Simulation summary

When a single Ni adatom on Au(111) under 1.5% of biaxial compression is calculated with r2SCAN+rVV10, the minimum adatom–Au distance in the ground-state adsorption geometry is 2.48 angstrom, the adatom height at the lowest-energy site, relative to the outermost atom of the clean surface is 1.80 angstrom, the Bader charge in the most favourable adsorption site is 0.42 e, the adatom local spin magnetic moment, magnitude, by Hirshfeld analysis at the energetically most favourable site is 1.13 Bohr magnetons and the energy of the hcp hollow relative to the fcc hollow is 0.043 eV.